{"formula": "splitting of surface-bound MoOCl4 into surface-bound MoCl4 and one oxygen adatom on the (001) face of beta-Mo2N terminated by molybdenum and nitrogen", "xc": "optB88-vdW//rev-vdW-DF2", "remark": "this method puts whole depositions too far uphill", "ΔrE for separately adsorbed species [eV]": -0.34}
{"formula": "the reaction NiO(Cp)* → NiO* + (Cp)* on Ni(111)", "xc": "rev-vdW-DF2", "remark": "this method puts whole depositions too far uphill", "ΔrE for separately adsorbed species [eV]": 0.22}
{"formula": "elementary step Hf(NH2)Cl4* → Hf(NH2)Cl3* + Cl* at the Hf/N-terminated (100) surface of HfN", "xc": "RPBE//rev-vdW-DF2", "remark": "this method puts whole depositions too far uphill; the program warned about an electronic state", "ΔrE for separately adsorbed species [eV]": -0.37}
{"formula": "O2* → 2 O* on O-precovered Rh(111) (9.9 O/nm²)", "case": "A = 1.01 nm²", "xc": "r2SCAN+rVV10//rev-vdW-DF2", "remark": "not checked against measurements; the layer rearranges into a higher form than its reference, and a lower one may exist; the search may have missed a lower arrangement of the layer; the slab's lower magnetic state isn't used", "ΔrE for separately adsorbed species [eV]": -1.67}
{"formula": "surface step CH2C(C)CH2* + O* → CH2C(C)CH* + OH* on the (111) face of molybdenum", "xc": "RPBE//rev-vdW-DF2", "remark": "not checked against measurements", "ΔrE for separately adsorbed species [eV]": 0.13}
{"formula": "amorphous SiO2 with 4.1 OH per nm²", "case": "reaction O-[C2H6ClSi]* + Ru(EtCp)2 → O-Ru(EtCp)* + [C2H6ClSi]EtCp (Ru(EtCp)2 = bis(ethylcyclopentadienyl)ruthenium) at a full inhibitor layer of dichlorodimethylsilane (bound by SiMe2Cl2 + H* → SiC2H6Cl* + HCl; 2.8 per nm²), less one molecule per cell,, 1.45 nm² cell", "xc": "optB88-vdW//r2SCAN+rVV10", "remark": "not checked against measurements; one patch of a glass that a learned potential made; the slab has a lower form", "reaction energy from the separated reactants to the separated products [eV]": 2.98}
{"formula": "the reaction Ru(Me-amd)* + H* → Ru* + HMe-amd* on Ru/Si-terminated CsCl-type RuSi(110)", "case": "HMe-amd: N,N'-dimethylacetamidine, Me-amd: N,N'-dimethylacetamidinate", "xc": "r2SCAN+rVV10//rev-vdW-DF2", "remark": "this method puts whole depositions too far uphill", "ΔrE for separately adsorbed species [eV]": 0.45}
{"formula": "amorphous HfO2 with 6.7 OH per nm²", "case": "reaction [I]* + HfCp(NMe2)3 → NMe2* + [I]Hf(C5H5)(NMe2)2 (HfCp(NMe2)3 = (cyclopentadienyl)tris(dimethylamido)hafnium) at a full inhibitor layer of iodoethane (bound by EtI → C2H5* + I*; 1.7 per nm²), less one molecule per cell,, 1.19 nm² cell", "xc": "optB88-vdW//r2SCAN+rVV10", "remark": "not checked against measurements; one patch of a glass that a learned potential made; other bonds change too", "reaction energy from the separated reactants to the separated products [eV]": -0.67}
{"formula": "reaction Zr(CH3)Cp2* → Zr(CH3)(Cp)* + (Cp)* on Si-terminated ZrSi2(021) (axes c < a < b)", "xc": "RPBE//rev-vdW-DF2", "remark": "this method puts whole depositions too far uphill", "ΔrE for separately adsorbed species [eV]": -0.19}
{"formula": "the reaction AlH(N(CH3)3)* → AlH* + N(CH3)3* on Ru(0001)", "xc": "optB88-vdW//rev-vdW-DF2", "remark": "this method puts whole depositions too far uphill", "ΔrE for separately adsorbed species [eV]": 0.45}
{"formula": "a-Al2O3 (7.2 OH/nm²)", "case": "reaction [C3H4F3S]* + MoCl5 → Cl* + [C3H4F3S]MoCl4 at a full inhibitor layer of CF3C2H4SH (bound by CF3C2H4SH + OH* → C3H4SF3* + H2O; 2.7 per nm²), supercell area of 1.11 nm²", "xc": "r2SCAN+rVV10", "remark": "not checked against measurements; one patch of a glass that a learned potential made; the slab has a lower form", "reaction energy from the separated reactants to the separated products [eV]": -0.57}
{"formula": "reaction Ti(CH3CH(CH3)O)2* → Ti(CH3CH(CH3)O)* + CH3CH(CH3)O* on Al-terminated γ-TiAl(110)", "xc": "rev-vdW-DF2", "remark": "this method puts whole depositions too far uphill", "ΔrE for separately adsorbed species [eV]": 0.79}